[DFT-r2SCAN] ZnO (P63mc) with V on 1.39% of the Zn sites (5.9×10²⁰ cm⁻³), periodic array of neutral dopants, at the undoped r2SCAN lattice (remark: the same calculation in HSE06 missed its lab check): change from spin-orbit coupling in the optical effective mass (undoped host with as many electrons in rigid bands) = 0.0 %